DFT results

GGA-PBEsol predicts that BiS<sub>2</sub>Tl in R-3m, No. 166 (-2.4% [11-20] uniaxial strain) has a lowest zone-center optical phonon frequency (negative if imaginary) of 42.97 cm⁻¹.